DFT results

- reaction cyclo[C(CH(CH3)2)CHCH2C(CH3)CHCH]* → cymene* + H* on Ru(10-15), cymene: p-cymene: harmonic transition-state theory on r²SCAN+rVV10//rev-vdW-DF2 (remark: the same calculation in rev-vdW-DF2 missed its lab check on barriers) log10 of the forward rate coefficient in s⁻¹ at 200 °C 8.0, log10 of the forward rate coefficient in s⁻¹ at 300 °C 8.9, log10 of the forward rate coefficient in s⁻¹ at 400 °C 9.5, base-10 logarithm of the per-site reverse rate constant in s⁻¹ at 300 °C and unit coverages 2.7
- zirconium oxide (Zr3O) (R-3c), crystal structure from r2SCAN: PBEsol + Boltzmann transport with a constant relaxation time (remark: the same calculation in r2SCAN missed its lab check on Hall coefficients for a constant mean free path; a component's sign depends on the scattering that is assumed; so anisotropic that a polycrystal's value can lie far from the mean) ordinary R_H (B ∥ a, B → 0, 295 K) -12.2 ×10⁻¹⁰ m³/C, low-field ordinary R_H (295 K, H ∥ c) -8.19 ×10⁻¹⁰ m³/C, directional mean of the ordinary Hall coefficient for ω_cτ ≪ 1 at 295 K (R_H < 0 for electrons) -10.9 ×10⁻¹⁰ m³/C
- BN (boron nitride) (F-43m), carbon dopant on a boron site (CB), q = +1, without phonon-carrier scattering: PBEsol (partly with r²SCAN force constants) + T-matrix and Boltzmann transport (remark: the same calculation in r2SCAN missed its lab check on dopants that give free carriers; the defect's scattering is probably a little low) κ_lat(300 K) at a defect concentration of 1×10¹⁷ cm⁻³ 869 W/m·K, κ_lat(300 K) at a defect concentration of 1×10¹⁸ cm⁻³ 868 W/m·K, κ_lat(300 K) at a defect concentration of 1×10¹⁹ cm⁻³ 863 W/m·K, κ_latt(300 K) at a defect concentration of 1×10²⁰ cm⁻³ 817 W/m·K, κ_lat(300 K) at a defect concentration of 1×10²¹ cm⁻³ 602 W/m·K
- amorphous HfO2 with 6.7 F per nm², reaction Hf* + 4 F* + 2 Hhfac(g) → Hf vacancy + HfF2(hfac)2(g) + 2 HF(g) at a top Hf atom (originally bonded to 5 F and 1 O), 1.19 nm² cell: RPBE//r²SCAN+rVV10 (remark: r2SCAN+rVV10 missed its lab check on which materials etch; one patch of a glass that a learned potential made; the surface is metastable, as it has a lower form) overall ΔE per removed atom 1.84 eV
- O interstitial in amorphous InGaZnO4, at a site where it rests at charge 0 as a peroxide ion, with O bonded to Ga at 1.96 Å, Zn at 2.07 Å, In at 2.38 Å, and O bonded to Ga at 2.05 Å, Ga at 2.12 Å, In at 2.38 Å, Fermi level at the conduction band minimum, against ½O2: HSE06 (relaxed in HSE06) (remark: a learned potential made the glass; not checked against measurements, and a related check on crystals missed; one site in one model; includes a lasting rearrangement of the glass) energy of formation for charge state -1 0.01 eV, energy of formation for charge state -2 -1.48 eV
- the aqueous reaction H2O2 + Zn(OH)(OGa(OH)2(H2O))(H2O)2 → Zn(OH)(OOH)(H2O)2 + Ga(OH)3(H2O), undissociated molecules at 1 mol/L in pure water, no explicit solvent: ωB97M-V/SMD//B3LYP-D4 (remark: checked against only a few measurements) Gibbs free energy of reaction at 25 °C 67.9 kJ/mol, ΔE_rxn (electronic) 89.3 kJ/mol
- Si–O bond cleavage in Si(OSiH3)3-OSiH3 (a cluster model of SiO2) by H3PO4 in aqueous solution, 3 added explicit waters, c(etchant) = 1 mol/L, along the associative path: ωB97M-V/SMD//B3LYP-D4 (remark: this method missed its lab check; in ωB97M-V/SMD it lies below a neighboring minimum, so is no barrier from that side) Gibbs free energy change at 25 °C from the separated reactants to transition state 1 (Si-O bond-forming step) 62.7 kJ/mol, ΔG‡ for Si-O bond cleavage via TS3 measured from the separated reactants at 25 °C 76.1 kJ/mol
- gas-phase dissociation ZrCpMe2 → ZrCpMe + CH3: ωB97M-V//ωB97X-D3(BJ) (remark: not checked against measurements) dissociation energy at 0 K 3.06 eV
- Li–Pb pair (neutral atoms, isolated), pair energy minus the sum of the isolated-atom energies, lowest state found: scalar-relativistic LDA (remark: not checked against measurements; lacks spin-orbit coupling, which matters here) E_int at R = 0.7 Å 154.7 eV, E_int at R = 0.8 Å 97.62 eV, E_int at R = 0.9 Å 62.36 eV, E_int at R = 1 Å 40.46 eV, E_int at R = 1.1 Å 26.68 eV, E_int at R = 1.2 Å 17.83 eV
- electron-impact fragmentation of PH2(NCO) gas into the cation PH(NCO)⁺ and the atomic anion H⁻: B2GP-PLYP-D3(BJ)//ωB97X-D3(BJ) (remark: not checked against measurements) thermochemical threshold at 0 K 11.17 eV
- an O vacancy in amorphous In2O3, 180-atom sample no. 6, Fermi level at the conduction band minimum, against ½O2: HSE06 hybrid DFT (remark: a learned potential made the glass; not checked against measurements; the highest saddle's energy is only estimated; corrected for the glass's own relaxation) ΔE_f(min) + ΔE_m(long-range) for charge state +2 2.36 eV
- hydroxylated m-ZrO2(-111) with 4.5 × 10¹⁴ bridging OH/cm², reaction O-H* + Hf(NMe2)4 → O-Hf(NMe2)3* + HNMe2 (Hf(NMe2)4 = tetrakis(dimethylamido)hafnium) at a full inhibitor layer of acetylacetone (enol) (bound by Hacac + OH* → C5H7O2* + H2O; 3.0 per nm²), 1.33 nm² periodic slab model: ωB97M-V//r²SCAN+rVV10 (remark: not checked against measurements; a higher saddle may lie on the way; an unconfirmed saddle) transition-state level, with the zero of energy at the separated reactants 1.91 eV, activation energy from the adsorbed state 2.60 eV, change in transition-state energy on inhibition, inhibited minus uninhibited, most favourable site on each surface 4.55 eV
- rhombohedral germanium monotelluride, scandium dopant on a germanium site (ScGe): r²SCAN+rVV10 net atomic charge of Sc from Bader analysis, defect charge state +1 1.66 e
- bare (0001) surface of α-Al2O3, ligand transfer O* + CF4 → O-CF3* + F*, which hands F to a top Al atom (originally bonded to 3 O), in-plane supercell area: 1.37 nm2: r²SCAN+rVV10 ZPVE correction to the activation barrier from the adsorbed state -0.03 eV, zero-point contribution to the energy of the transition state above the separated reactants 0.00 eV, zero-point energy change upon adsorption prior to reaction 0.03 eV
- gaseous TiMeF2⁻, triplet, anion of: difluoro(methyl)titanium: B2GP-PLYP-D3(BJ)//ωB97X-D3(BJ) (remark: the singlet is spin-contaminated, so the true gap may differ much; a ground state's spin is unsure) electronic energy of the singlet state with respect to the triplet state 0.14 eV
- MoF2_ads + H_ads → MoF_ads + HF_ads on the Si termination of hexagonal MoSi2(10-11): r²SCAN+rVV10//rev-vdW-DF2 (remark: this method puts whole depositions too far uphill) energy change of the surface reaction, each species adsorbed on its own 0.97 eV
- O vacancy near the amorphous Al2O3/β-Ga2O3(-201) interface, 1.0 Å into the amorphous Al2O3 from interface 2, total charge +1, reaction: H in the O vacancy → the vacancy + H on a nearby anion: r2SCAN meta-GGA (remark: one path at one site in one model; not checked against measurements) forward activation energy 3.01 eV, E_TS − E_FS 0.14 eV, reaction energy, ΔE 2.86 eV
- bare Cu(111) slab, reaction C4H4N* + H2O → pyrrole + OH* at a full inhibitor layer of pyrrole (bound by pyrrole → C4H4N* + ½ H2; 4.0 per nm²), 1.48 nm² supercell, gas pressure 10 Pa: transition-state theory on optB88-vdW//r²SCAN+rVV10 (remark: r2SCAN+rVV10 missed its lab check on layers' densities and losses; includes a rearrangement of the surface; other bonds change too; the loss may only thin the layer) log10 of the site-normalised net rate (s⁻¹) at 150 °C, parallel reactions not considered -1.0, log10 of the site-normalised net rate (s⁻¹) at 250 °C, parallel reactions not considered 0.3, log10 of the site-normalised net rate (s⁻¹) at 350 °C, parallel reactions not considered 1.2, log10 of the site-normalised net rate (s⁻¹) at 450 °C, parallel reactions not considered 1.7
- reactant complex of the gas-phase reaction Ru(C2H5)Cp(CO)2 + SiF(OSiH3)3 → RuCpF(CO)2 + Si(OSiH3)3(CH2CH3), singlet; second reactant: a molecular model of a fluoride; surface modeled: silica: PBE0-D3(BJ)//ωB97X-D3(BJ) (remark: not checked against measurements) ΔH_298 with respect to the isolated reactants -24.8 kJ/mol
- Sn-doped t-ZrO2 (P42/nmc) with 3.12% cation substitution and 1.56% of O sites vacant, the vacancies left uncompensated, stress-free, Zr31SnO63 SQS supercell, one configuration: HSE06 hybrid DFT (remark: not checked against measurements) theoretical band gap E_g (counting any defect levels) 3.96 eV
- intrinsic stacking fault lying in the (111) plane of random substitutional fcc Al0.917Cu0.083, neglecting segregation: RPBE on r²SCAN geometries (remark: the same calculation in r2SCAN missed its lab check) stacking fault energy 154 mJ/m²
- gas-phase dissociative electron attachment e⁻ + CoCp(CO)(NH3) → CoCp(NH3)⁻ (as loosely held pieces) + CO: r²SCAN-D4//ωB97X-D3(BJ) (remark: not checked against measurements; a ground state's spin is unsure; a structure keeps a stray imaginary mode) thermochemical threshold at 0 K 2.04 eV
- gaseous CHF2Cl, name: chlorodifluoromethane: r²SCAN-D4//ωB97X-D3(BJ) adiabatic ionisation potential (AIP) 11.76 eV
- gaseous AlMe3(C2H4)⁻, doublet, anion of: (ethylene)trimethylaluminium: ωB97X-D3(BJ) E_ZPE 4.222 eV